Sn4TiS5Se5 (Cm, #8) was studied in PET-OMAD-S+D3(BJ) (machine-learned potential) (remark: doubtful: it relaxed to a cell whose proportions differ from the given one's by over 8%; without LO-TO splitting), where its highest zone-center phonon equals 339 cm-1.
Within DFT-HSE06, a neutral missing Sr atom (site 2 of 3) in Sr6Sn2O (strontium tin oxide) (P2_1/c, #14) (supercell of 36 atoms) (remark: doubtful) is found to have a net spin moment of the cell of 2 μB.
Cu-site Fe in stannite-type CZTSe (1 of 10 replaced) was studied in DFT-r2SCAN, where its lattice constant a equals 5.702 Å, its lattice constant c equals 11.44 Å, its mean distance from the doped site to its 4 nearest neighbours equals 2.430 Å and its change in volume per atom equals 0.621 %.
Within DFT-PBEsol, the (11-20) surface of Ag3Cu2 (R-3m) (11.1 Å film) is found to have a surface energy of 1.2 J/m2.
ordered W0.5Mo0.5S0.5Te1.5 (P2_1/m, #11) was studied in HSEsol, where its onset of strong absorption (10 per μm) equals 1.667 eV, its reflectance at 589 nm equals 42.61 %, its refractive index at 589 nm equals 4.547, its extinction coefficient at 589 nm equals 0.959, its refractive index at 193 nm equals 1.476 and its extinction coefficient at 193 nm equals 2.172.
intermetallic Zr4PtAg (P4/mmm, #123) was studied in EAM (force field), where its elastic constant C44 equals 61.03 GPa, its Poisson's ratio (Hill average) equals 0.402, its longitudinal speed of sound in a polycrystal equals 4.176 km/s, its transverse speed of sound in a polycrystal equals 1.694 km/s and its elastic Debye temperature equals 206.3 K.
S-site Cl (site 2 of 2) in In2ZnS2Se2 (P1, #1) (1 of 10 replaced) was studied in DFT-HSE06 (remark: doubtful: it includes the strain energy of another functional's geometry), where its substitution energy equals 1.1 eV.
the intermetallic HfAu5 (010) surface (Cmmm, #65) (film 6.0 angstroms in thickness) was studied in DFT-HSE06, where its calculated band gap equals 0.0 eV.
Within DFT-HSE06, a neutral missing Ni atom (next to 6 Mn, 4 Ni and 2 Pt) in intermetallic Mn5PtNi6 (Pmmm, #47) (supercell of 24 atoms) is found to have a net spin moment of the cell of 48.24 μB and a largest spin moment on one atom of 4.069 μB.
Within DFT-r2SCAN, TiVZn6 (P-6m2) is found to have a lattice constant a of 5.504 Å and a lattice constant c of 4.258 Å.
Within BEEF-vdW, the intermetallic RhAuIn4 (101) surface (P4/mmm, #123) (film 3.7 angstroms in thickness) is found to have a density of states within about 0.2 eV of the Fermi level of 0.657 states/eV per atom.
Within DFT (LDA), neutral antisite W on the Te sublattice in Mo2WS5Te (P3m1, #156) (pure-element reservoirs, 36-atom supercell) (remark: doubtful: it includes the strain energy of another functional's geometry) is found to have a formation energy of 4.8 eV.
Al6P2As3Sb (Pmm2, #25) was studied in SCAN+rVV10, where its volume equals 23 Å³/atom.
Within AM05, Sr3HfNb2O9 (strontium hafnium niobium oxide) (P4/mmm, #123) is found to have a density of states within about 0.4 eV of the Fermi level of 0.171 states/eV per atom.
A neutral Sn vacancy (site 1 of 3) in TiFe6Sn6 (P6/mmm) (39-atom cell) was studied in DFT-r2SCAN (remark: not the ground state), where its mean outward shift of the defect site's first shell of neighbours equals 0.013 Å and its largest shift of a host atom equals 0.293 Å.
A neutral native Te interstitial in AuLaSTe (Pbcm, #57) (supercell of 32 atoms) was studied in DFT-r2SCAN, where its largest shift of a host atom equals 2.590 Å.
Within DFT-HSE06, the pyroxene-type GaBiO3 (001) surface (film 14.9 angstroms in thickness) is found to have an electron affinity of 2.4 eV.
Sr2Ag4SnGe3 (C222) was studied in DFT-PBEsol, where its density of states within about 0.4 eV of the Fermi level equals 0.405 states/eV per atom.
Within DFT-r2SCAN, the (010) surface of RuAl2 (Fddd) (12.0 Å film) is found to have a mean distance to the nearest neighbour of 2.550 Å, a distance between the film's outermost nuclei of 11.06 Å and a shortest distance between two atoms of 2.529 Å.
YIr3AlB (yttrium iridium aluminum boride) (P6_3/mmc, #194) was studied in PET-OMat-S (machine-learned potential) (remark: doubtful: the cell and its end members may not have kept one structure), where its energy of mixing from YIr3B2 and YIr3Al2 in the P6/mmm structure equals 184.7 meV/atom.
Within r²SCAN+SOC, the (10-10) surface of La3PdSn3Ge2 (P-62m) (19.8 Å film) (remark: doubtful: it includes the strain energy of another functional's geometry) is found to have a surface energy of 0.6 J/m2.
Within vdW-DF-cx, a neutral missing Ir atom (site 2 of 3) in intermetallic Ca2Ir4ZnGa3 (P-4m2, #115) (pure-element reservoirs, 40-atom supercell) (remark: doubtful: it includes the strain energy of another functional's geometry) is found to have a formation energy of 1.1 eV.
Within DFT-PBEsol, A15 Nb3Pt (Pm-3n) is found to have a density of states within about 0.4 eV of the Fermi level of 1.083 states/eV per atom.
Within DFT-PBEsol, intermetallic Mg2Y3Au3In (Amm2, #38) is found to have a lowest optical phonon at the zone centre (negative if imaginary) of 69.98 cm⁻¹.